DFT results

amorphous InGaZnO4 quenched at 270 K/ps, In atom (neighbours O at 2.07, 2.08, 2.10, 2.20 and 2.26 Å; nearest metal Zn at 2.91 Å; 4.96 Å from the defect) at an O vacancy holding one H (charge 0; as H on metal; the missing O was bonded to 1 In and 3 Zn; nearest metals Zn at 1.9 Å, Zn at 2.1 Å, Zn at 2.3 Å, In at 2.5 Å and Ga at 3.7 Å) / HSE06 on r2SCAN geometries (remark: not checked against measurements; a learned potential made the glass; the structure isn't a minimum in HSE06; this method's Ga and In couplings were 30 to 70% too small in two measured radicals; the isotropic part lacks core polarization; this form is never the stable one in HSE06) / a_iso(¹¹⁵In): 97.0 MHz / ¹¹⁵In hyperfine coupling tensor principal component (smallest in magnitude): 90.0 MHz / ¹¹⁵In hyperfine coupling tensor principal component (intermediate in magnitude): 91.0 MHz / principal value of A(¹¹⁵In) with the largest magnitude: 111 MHz